First-principles data

| compound | space group | theory | remark | result |
|---|---|---|---|---|
| IrB | Cmcm | RPBE//rev-vdW-DF2 | not checked against measurements | harmonic formation enthalpy at 298 K -0.243 eV per atom |
| AlCl3 | C2/m | rev-vdW-DF2 | not checked against measurements | harmonic-phonon reaction enthalpy for formation from solid Al and Cl2 gas (298 K, 1 bar) -1.694 eV per atom |